- monoclinic HfO2, (Si(Hf)–W(Hf)) defect complex, charge 0, spin 1, about C1 symmetry, nucleus: W with 7 O at 2.03 to 2.36 Å, part of the defect and with the most spin: DD-PBE0 on HSE06 geometries (remark: transition-metal guests' couplings missed their lab check; the orbital term is left out, and may be large; the isotropic part lacks core polarization) axial ¹⁸³W hyperfine coupling b (A∥ = a + 2b) 12.8 MHz